DFT-PBEsol run on NH₂-terminated α-cristobalite SiO₂(101) (4.9 NH₂/nm²), band of the antisymmetric C-H stretch of CH3 bonded to N (the higher in wavenumber of 2 such; 2 modes per cell) at the reacting site after the step N-H* + Hf(NEtMe)4 → N-Hf(NEtMe)3* + HNEtMe, simulation cell of 1.6 nm² (remark: one of several forms of this termination; the product may have lower forms) finished: bond length averaged over the stretching bonds = 1.105 Å
DD-PBE0 run on interstitial H in amorphous InGaZnO4 (cooled at 270 K/ps) (remark: a learned potential made the glass; the activation energy is too high, to judge by measurements) finished: standard deviation across samples of the long-range diffusion barrier starting from the lowest-energy site, charge +1 = 0.14 eV
HSE06 + one-dimensional multiphonon theory run on beta-Si₃N₄ [#176], point defect P_Si, overall spin moment 1 μB when the defect charge is 0, 0 μB when it is -1, metastable arrangement when it is 0 (remark: one charge is never the lowest (negative U); it has rearranged away from the named sites; the carrier changes its orbital on the way; one vibration describes it poorly; near or past the s-wave limit, so it only shows fast capture; such values missed their lab check badly, and real capture can be far faster) finished: electron capture cross-section σ_n at 300 K via direct multiphonon emission, defect charge q = 0 before capture = 6.1e-14 cm², electron capture cross-section σ_n at 150 K via direct multiphonon emission, defect charge q = 0 before capture = 8.1e-14 cm², electron capture cross-section σ_n at 450 K via direct multiphonon emission, defect charge q = 0 before capture = 5.6e-14 cm², electron capture coefficient C_n at 300 K by direct multiphonon capture, initial charge state 0 = 8.5e-07 cm³/s, E_σ for electron capture near 300 K, initial charge state q = 0 = -0.01 eV
r2SCAN+rVV10//rev-vdW-DF2 run on reaction SiOCH(CH2N(CH3)2)(CH3)* → dmap* + Si* on Cu(111), dmap: 1-dimethylamino-2-propoxide (remark: the same calculation in rev-vdW-DF2 missed its lab check) finished: activation energy from the adsorbed reactant = 1.16 eV
r2SCAN+rVV10//rev-vdW-DF2 run on elementary step CH₃CHC(O)CHCHC* + O* → CH₂CHC(O)CHCHC* + OH* on Rh(211) (remark: the same calculation in rev-vdW-DF2 missed its lab check; the slab's lower magnetic state isn't used) finished: reaction barrier referenced to the separately adsorbed reactants = 1.25 eV
r2SCAN+rVV10//rev-vdW-DF2 run on surface reaction RuH(PF₂)(PF₃)_ads → RuH(PF₃)_ads + PF₂_ads over Ru(0001) (remark: this method puts whole depositions too far uphill; a bond is so stretched that an adsorbate may be little more than its pieces; a ligand is bound by another atom than usual) finished: Δ_rE for separately adsorbed species = -0.21 eV
r2SCAN on HSE06 geometries run on diamond cubic Si [Fd-3m], C on Si's site next to interstitial C, charge -1, spin 1/2, about C2v symmetry, nucleus: Si with 4 Si at 2.34 to 2.36 Å, 3.43 Å from the atom with the most spin, mean of 4 alike finished: spin density integrated over the atom's Voronoi cell = 0.027 electrons
DFT-r2SCAN run on H impurity in the bcc-Mo Σ3(110) twist GB, interstitial site of lowest energy, 1 impurity atom per 0.84 nm² (remark: this method missed its lab check) finished: impurity segregation energy, bulk Mo interstitial site as zero (negative = exothermic segregation) = -0.56 eV
DFT-PBEsol run on hydroxylated monoclinic HfO₂(-111) with terminal and bridging OH densities of 2.3 and 2.3 nm⁻² respectively, band of the bend of OH bonded to two Hf (mixed with the Hf-O stretch of OH bonded to two Hf; the 3rd highest in wavenumber of 3 such; one mode per cell) at the reacting site before the step O-HfCl3* + H2O → O-HfCl2(OH)* + HCl (earlier: HfCl4 binds at O-H and loses Cl as HCl), simulation cell of 1.3 nm² (remark: not checked against measurements; rough, from few k-points) finished: absolute IR intensity A per cell (E ∥ surface, both directions summed) = 100 km/mol
ωB97M-V//ωB97X-D3(BJ) run on Br loss from FeBr(CO)₄⁺ to give Fe(CO)₄⁺ in the gas phase (remark: not checked against measurements; a ground state's spin is unsure) finished: 0 K dissociation energy = 1.74 eV
r2SCAN + T-matrix and Boltzmann transport run on wurtzite AlN [#186], point defect C_Al, +1 charge state, 1 × 10²⁰ defects per cm³, excluding scattering by free carriers, isotropic average (remark: this method missed its lab check on dopants that give free carriers; the defect's scattering is probably a little low) finished: lattice thermal conductivity at 300 K with a boundary scattering length of 20 nm = 30.6 W/(m K), lattice thermal conductivity at 300 K with a boundary scattering length of 100 nm = 72.7 W/(m K), lattice thermal conductivity at 300 K with a boundary scattering length of 1000 nm = 149 W/(m K)
harmonic transition-state theory on rev-vdW-DF2 run on O loss from CH₃NC(CH₃)(O)NCH₃* to give Me-amd* + O* on the Ni(111) facet, Me-amd: N,N'-dimethylacetamidinate (remark: this method missed its lab check on barriers) finished: log10(k_f/s⁻¹) at 200 °C = 9.6, log10(k_f/s⁻¹) at 300 °C = 10.3, log10(k_f/s⁻¹) at 400 °C = 10.7, log10(k_rev/s⁻¹) at 300 °C, per site at unit coverages = -2.2
harmonic transition-state theory on optB88-vdW//rev-vdW-DF2 run on CH₃C* → CH₂C* + H* on the Si-terminated tetragonal MoSi₂(112) surface (remark: the same calculation in rev-vdW-DF2 missed its lab check on barriers) finished: log10(k_f/s⁻¹) at 200 °C = 0.6, log10(k_f/s⁻¹) at 300 °C = 2.8, log10(k_f/s⁻¹) at 400 °C = 4.3
DFT-r2SCAN run on B-doped β-Ga₂O₃ (C2/m, 4.17% of Ga sites substituted, 1.6×10²¹ cm⁻³), dopants: neutral and periodic, site neighbors: 4 O, lattice: undoped r2SCAN, site symmetry: m, SOC: off (remark: not checked against measurements; another form is close in energy, and other methods may prefer it) finished: root-mean-square matrix element for electron scattering by dopants, multiplied by the cell volume, at wavevector transfer 0.67 Å⁻¹ and 1.21 eV from the band edge = 62 eV Å³
DFT-r2SCAN run on layered hexagonal (held flat) Ga0.75Sc0.25N with Gd on 8.33% of the cation sites, stress-free, one quasi-random Ga32Sc12Gd4N48 cell (remark: not checked against measurements) finished: a = 3.480 Å, c-axis lattice parameter = 4.655 Å
r2SCAN+rVV10 run on bare NiAl (110) substrate, C atom (bonded to 3 H and O; one of 4 alike) of intact adsorbed Ti(OMe)4, adsorbed at an areal density of 1.08/nm² finished: shortest C–H bond = 1.09 Å, maximum bond distance r_max(C–H) = 1.10 Å, C–O bond length = 1.42 Å, height z (z = 0 at the top heavy atom of the adsorbate-free surface) = 3.1 Å
PBE0-D3(BJ) on r2SCAN+rVV10 geometries run on fluorosilicate glass (SiOF) with 7% F (modelled as Si36F8O68), one Cl2 molecule, at one cell's bottleneck, in a ring of 11 Si and 11 O atoms, centred 1.98 Å from the nearest atom of the undisturbed glass, closest contact Cl to F 2.76 Å (remark: not checked against measurements; the glass is a bond-switching model) finished: E_TS − E_gas for permeation (TS: highest point of the easiest path through the glass, gas: free-gas reference state) = 1.22 eV, bottleneck energy of the easiest diffusion path through the glass, relative to the most stable site = 1.58 eV
HSE06 + Boltzmann transport with a constant mean free path run on MgCu₂ Laves phase, after r2SCAN structural relaxation (remark: the same calculation in r2SCAN missed its lab check) finished: Hall carrier density at 295 K from the absolute value of the average Hall coefficient = 5.31 ×10²² cm⁻³, μ_Hall/ℓ (T = 295 K, MFP ℓ in nm) = 1.52 cm²/Vs
TASK on r2SCAN geometries run on 4H-SiC (P63mc) at a substitutional As doping level of 3.8×10²⁰/cm³ (0.781% of Si lattice sites), ordered array of neutral impurities on quasi-cubic (k) sites, 4 nearest-neighbor C, pure host's r2SCAN lattice, local symmetry 3m, spin-orbit coupling neglected (remark: the same calculation in HSE06 missed its lab check; another form is close in energy, and other methods may prefer it) finished: calculated energy gap change due to doping, between the band edges of host character = -0.028 eV
DFT-PBEsol run on Ir(111) with one in four surface atoms substituted by Al (remark: the added element's arrangement is assumed) finished: WF = 5.33 eV
r2SCAN+rVV10 with HSE06 band edges run on rhombohedral Sb₂Te₃, point defect Fᵢ, μ_i = μ_i(pure element) for every species (remark: an unsure finite-size correction; a lower state may be missing; not checked against measurements) finished: formation energy with the Fermi level at midgap = -2.52 eV, most stable charge state with the Fermi level at midgap = -1 e
PBEsol ΔSCF on HSE06 geometries run on SiO₂ on the polar planes of SiC (4H polytype, model 2), O atom (bonded to 2 Si at 1.63 Å with an angle of 128°; 5.2 Å into the amorphous SiO2 from the interface at the Si face (0001) of 4H-SiC) in a stack (remark: atoms' shifts narrowly missed their lab check; one small model of the interface) finished: O 1s chemical shift from the average binding energy in the bulk-like region of the amorphous SiO₂ = 0.27 eV, initial-state (IS) term of the O 1s core-level shift (CLS) with the mean line inside the amorphous SiO₂ taken as zero = 0.22 eV, electronic relaxation contribution to the O 1s BE shift from the average over interior oxygen atoms of the amorphous SiO₂ = 0.05 eV
r2SCAN-D4//ωB97X-D3(BJ) run on gas-phase dissociative ionization e⁻ + ZnEt(iPr) → Zn(iPr)⁺ + C2H5 + 2 e⁻ (remark: not checked against measurements) finished: thermodynamic threshold energy at 0 K = 9.30 eV
r2SCAN+rVV10 run on gaseous bis(hexafluoroacetylacetonato)palladium (Pd(hfac)2), C atom (bonded to O and 2 C; one of 4 alike), one molecule in free space finished: C–O bond length = 1.26 Å, minimum bond distance r_min(C–C) = 1.39 Å, max. C-C bond distance = 1.54 Å